crystal; symmetry; system; functional; remark; lowest resonant phonon-scattering frequency (sharp or broad, from the scattering phase shifts) [THz]
wurtzite AlN; P6_3mc; Sb-on-Al substitution, q = +2; r2SCAN + T-matrix; "not checked against measurements; the defect's scattering is probably a little low; a charged defect's resonance can depend on the cell's size"; 4.3
monoclinic HfO2; P21/c; interstitial Ni, charge +2; r2SCAN + T-matrix; "not checked against measurements; the defect's scattering is probably a little low; a charged defect's resonance can depend on the cell's size; the host's anharmonic force constants fit less well than usual"; 4.7
4H-CSi; P6_3mc; interstitial B, 4H host, defect charge +1; PBEsol (partly with r2SCAN force constants) + T-matrix; "not checked against measurements; the defect's scattering is probably a little low; a charged defect's resonance can depend on the cell's size; from a small supercell, whose images affect the defect strongly"; 7.0
GaInO4Zn; R3m; Ta-on-Ga substitution, ordered model, q = +2; PBEsol (partly with r2SCAN force constants) + T-matrix; "not checked against measurements; the defect's scattering is probably a little low; a charged defect's resonance can depend on the cell's size; the real, disordered material conducts heat much less well"; 2.9
bixbyite In2O3; Ia-3; interstitial As, q = +3; HSE06 (partly with r2SCAN force constants) + T-matrix; "not checked against measurements; the defect's scattering is probably a little low; a charged defect's resonance can depend on the cell's size; rough, as an atom is too loosely held to be harmonic"; 0.41
Ge-I; -; interstitial Si, charge state q = 0; HSE06 (partly with r2SCAN force constants) + T-matrix; "not checked against measurements; from a small supercell, whose images affect the defect strongly"; 1.8
alpha-Al2O3; R-3c; N-on-O substitution, charge state +5, N relaxed off-center, resembling an interstitial–vacancy pair; HSE06 (partly with r2SCAN force constants) + T-matrix; "not checked against measurements; the defect's scattering is probably a little low; a charged defect's resonance can depend on the cell's size"; 4.9
BN; F-43m; Sb on B's site, neutral; PBEsol (partly with r2SCAN force constants) + T-matrix; "not checked against measurements; from a small supercell, whose images affect the defect strongly"; 5.4